With r²SCAN+rVV10, we obtain for a C atom (in CO; bonded to O, and to Co of the surface) of reacted Co(CO)3(NO) (split into C2CoNO3 (on Co and Si) and CO (on Co)) on bare CoSi2(111), ending in a Si-Co-Si trilayer (coverage 0.91 per nm²) (remark: other products may be lower) a bond distance R(C–O) of 1.15 Å, a bond length between adsorbate C and surface Co of 1.73 Å and a vertical offset Δz from the highest non-H atom of the pre-adsorption surface of 1.4 Å.

With RPBE at r²SCAN's lattice, we obtain for the C–Cl complex (C_O–Cl_O) in monoclinic ZrO2 (charge +3, at a 3-fold site of O, C1 symmetry) a defect bond length d_C-O (shortest) of 1.448 Å.

Calculations on a C atom (in C5MoO5; bonded to O and Mo, and to Mo of the surface) of reacted Mo(CO)6 (split into C5MoO5 (on Mo and O) and CO (on Mo)) on O(2×1)/Mo(110) with threefold-hollow adsorption at θ_O = 0.5 (coverage 0.89 per nm²) with r²SCAN+rVV10 (remark: other products may be lower) yield a bond distance R(C–O) of 1.18 Å, a bond distance R(C–Mo) of 2.00 Å, a bond length between adsorbate C and surface Mo of 2.46 Å and a vertical offset Δz from the highest non-H atom of the pre-adsorption surface of 1.1 Å.

With RPBE at r²SCAN's lattice, we obtain for the Al–C complex (Al_Si–C_Si) in quartz (SiO2) (space group P3_221) (charge 0, C1 symmetry) a defect bond length d_C-O (shortest) of 1.252 Å.

Calculations on a C atom (bonded to O and Co) of intact adsorbed CoCp(CO)2 on bare a-InGaZnO4 surface (coverage 0.86 per nm²) with r²SCAN+rVV10 (remark: one small patch, and a learned potential made the glass; a bond of the surface opens) yield a bond distance R(C–O) of 1.15 Å, a bond distance R(C–Co) of 1.72 Å and a vertical offset Δz from the highest non-H atom of the pre-adsorption surface of 0.2 Å.

Calculations on a C atom (bonded to O and 2 C; one of 2 alike) of intact adsorbed acetylacetone (enol) on bare α-Al2O3(0001) (coverage 0.73 per nm²) with r²SCAN+rVV10 (remark: at best metastable, as a reacted form is lower) yield a bond distance R(C–O) of 1.27 Å, a length of the shortest carbon–carbon bond of 1.42 Å, a max. C-C bond distance of 1.48 Å and a vertical offset Δz from the highest non-H atom of the pre-adsorption surface of 2.6 Å.

Calculations on the C–Mg complex (C_O–Mg_Hf) in monoclinic HfO2 (charge -2, at a 3-fold site of O, C1 symmetry) with RPBE at r²SCAN's lattice yield a carbon–oxygen bond distance in the defect center of 1.597 Å.

Calculations on a surface C atom (bonded to O and 3 Si; 2.2 Å below the adsorbate-free surface's top heavy atom) beside reacted F2 (split into F (on Si) and HF (with H from the slab, with no bond to the surface)) on 4H-SiC(0001), with one OH on each top Si atom (coverage 1.02 per nm²) with r²SCAN+rVV10 (remark: an idealized termination; other products may be lower) yield a bond distance R(C–O) of 1.47 Å, a minimum bond distance r_min(C–Si) of 1.85 Å and a largest bonded C–Si distance of 1.95 Å.